First-principles data

| Crystal | Space group | System | Method | Remark | Residual resistivity of one spin channel alone (spin parallel to the starting moments) [μΩ cm] | Residual resistivity of one spin channel alone (spin antiparallel to the starting moments) [μΩ cm] |
|---|---|---|---|---|---|---|
| CoAl | Pm-3m | randomly placed Co atoms on Al sites, 2.8 per 100 lattice sites, or 6% of the Al sites, begun with parallel moments, atoms at rest, averaged over directions | r2SCAN + Kubo-Greenwood on PBEsol geometries | this functional tends to overestimate metals' moments | 92 | 630 |